Computed values

[DFT (r2SCAN)] MnOs₂O₆ (C2/m): G = 121 GPa, Young's modulus = 285 GPa
[DFT (r2SCAN)] Ca5Cr3O13 (P63/m): volume = 13.4 Å^3/atom
[DFT (r2SCAN)] MoO (P3̄m1), no spin: volume = 12.9 Å^3/atom
[DFT (r2SCAN)] CaAlO₂ (I4₁/a): net magnetic moment μ = 0.00 μB per atom